Hf$_8$Ru$_3$Pd (space group P4/mmm) was studied in r²SCAN, where its formation energy equals -0.50 eV per atom.
Gd$_9$ZnGa$_2$ (space group Cmmm) was studied in SevenNet-0 (machine-learned potential), where its formation energy equals -0.27 eV per atom.
Within optB86b-vdW, AuCu$_4$Ni$_2$ (space group P-1) (remark: doubtful: it includes the strain energy of another functional's geometry) is found to have a formation energy of 0.01 eV per atom.
PtAgRu$_6$ (space group P2/m) was studied in AM05 (remark: doubtful: it includes the strain energy of another functional's geometry), where its formation energy equals 0.19 eV per atom.
SnGe5Si2 (space group Pmm2) was studied in vdW-DF3-opt2 (remark: doubtful: it includes the strain energy of another functional's geometry), where its formation energy equals 0.05 eV per atom.
Within WC, TiPtAl (space group P6$_3$/mmc) (remark: doubtful: it includes the strain energy of another functional's geometry) is found to have a formation energy of -0.93 eV per atom.
Within HSE06, MgBe$_2$S$_3$ (space group Cc) is found to have a formation energy of -1.25 eV per atom.
Within PBEsol, WRu$_2$Zn (space group Fm-3m) is found to have a formation energy of -0.11 eV per atom.